rev-vdW-DF2 run on PbSb2Si (R3m) finished: formation enthalpy = 0.27 eV per atom
vdW-DF-C09 run on In2AuSb3 (indium gold antimonide) (P-3m1) (remark: doubtful: it includes the strain energy of another functional's geometry) finished: formation enthalpy = 0.03 eV per atom